Crystal  Symmetry  System  Functional  Remark  Direct multiphonon capture cross-section at 300 K (electron capture at charge -1) [cm²]  Direct multiphonon capture cross-section at 150 K (electron capture at charge -1) [cm²]  Direct multiphonon capture cross-section at 450 K (electron capture at charge -1) [cm²]  Direct multiphonon capture coefficient at 300 K (electron capture at charge -1) [cm³/s]  Activation energy of the capture cross-section near 300 K (electron capture at charge -1) [eV]
beta-Ga2O3  C2/m  Zr on Ga's site next to a vacancy of Ga, on the Ga site with 4 O neighbours at a mean 1.84 Å and the Ga site with 6 O neighbours at a mean 2.00 Å, net spin 1 μB at charge -1 and 0 μB at charge -2, in a metastable form at charge -1 and -2  HSE06 + one-dimensional multiphonon theory  one charge is never the lowest (negative U); such values missed their lab check badly, and real capture can be far faster  5.4e-19  8.9e-20  1.6e-18  1.2e-11  0.07